Computed values

crystal, symmetry, case, theory, remark, result
La6RhCo, R-3, "nickel substituting for rhodium (Ni_{Rh}), site fraction 1/4", PET-OMat-S (machine-learned potential), -, substitution energy E_sub 1.13 eV
YZnGa3, -, "thin (100)-oriented layer, ca. 8 Å thick", HSE06 hybrid DFT, -, work function Φ 4.23 eV
(0001)-oriented MgMn2F6 surface, R-3, t_film = 20.3 Å, r2SCAN meta-GGA, -, magnetization M 1.11 μB per atom
Gd3CuSnS7, P6_3, "neutral missing gadolinium atom (V_{Gd}), 24-atom simulation cell", DFT (PBEsol), doubtful, net magnetic moment of the simulation cell (spin only) 34.39 μB; max. atomic spin moment ms 6.923 μB
(100)-oriented RbLi2F3 surface, I4/mmm, t_film = 7.7 Å, PET-MAD-S 1.6 (machine-learned potential), -, surface energy γ 0.51 J m⁻²
(100)-oriented Pt2CuZn surface, I4/mmm, t_film = 9.9 Å, SOGGA, -, work function Φ 5.01 eV
(001)-oriented alpha-cristobalite BeF2 surface, P4_12_12, t_film = 8.3 Å, HSE06 hybrid DFT, -, "calculated direct gap Eg,dir 9.045 eV"
BaCuSeF, P4/nmm, "sulfur substituting for fluorine (S_{F}), site fraction 1/8", r2SCAN meta-GGA, -, substitution energy E_sub 5.28 eV